Within r2SCAN+rVV10, the ScPtSb(110)/TlCl(110) interface is found to have a W_sep of 1.01 J m-2, a shortest nearest-neighbour distance across the interface of 2.48 Å and an interface dipole Δ of 0.382 eV.